compound  symmetry  method  result
TlCrCl3  C2/c, no. 15  r²SCAN+U+rVV10  ΔHf -1.29 eV per atom
CrO3  R3m, no. 160  PBE  magnetic moment per atom 0.00 Bohr magnetons per atom
La3RuSn6  Cmcm, no. 63  r2SCAN  V/N 27.6 Å³/atom
CsNiInF6  F-43m  r²SCAN+U  magnetic moment per atom 0.00 Bohr magnetons per atom